{"compound": "Ga4N3As", "space_group": "P3m1, #156", "system": "ε_[1-100] = +1.5%, uniaxial", "method": "LDA", "density of states within about 0.2 eV of the Fermi energy [states/eV per atom]": 0.100}
{"compound": "TlCu2NbS4", "space_group": "Ama2, #40", "method": "PBEsol", "cell volume per atom [A^3/atom]": 22.1}
{"compound": "ZrVWSi6", "space_group": "Fmm2, #42", "method": "r2SCAN", "ρ(300 K) [micro-ohm cm]": 26.6}
{"compound": "MgZrIrIn", "space_group": "F-43m, #216", "system": "ε_[110] = +3%, uniaxial", "method": "PET-OMat-S (machine-learned potential)", "E_strained − E_unstrained [meV/atom]": 6.943, "σ (uniaxial, tension positive) [GPa]": 4.090}
{"compound": "Ba3GaN3", "space_group": "P63/m", "method": "HSE06", "calculated Eg [eV]": 1.19}
{"compound": "K2HgTe2", "space_group": "I4/mmm, #139", "method": "LDA", "electron effective mass [m_e]": 0.29}
{"compound": "CrNiIrPt", "space_group": "Pmmm, #47", "method": "PET-OMat-S (machine-learned potential)", "B0 [GPa]": 220}
{"compound": "In3AlSbAs3", "space_group": "Pmm2", "method": "LDA", "elastic Debye temperature θD [K]": 251.9}